First-principles data

According to r2SCAN+rVV10, monoclinic ZrO2, space group P21/c, doped with calcium (3.12% of cation sites) and containing 1.56% compensating oxygen vacancies (coherent with the (001) plane of the polar phase at -2% biaxial strain, in its own most stable orientation, one SQS supercell (Zr31CaO63)) has an average Bader charge per Ca atom of 1.56 e, an average Bader charge per Zr atom of 2.67 e and an average Bader charge per O atom of -1.34 e.